Simulation summary

| Formula | Symmetry | Theory | Remark | Highest zone-center phonon frequency [cm-1] |
|---|---|---|---|---|
| Rb2KBiF6 | C2/m | DFT-HSE06 | without LO-TO splitting | 438 |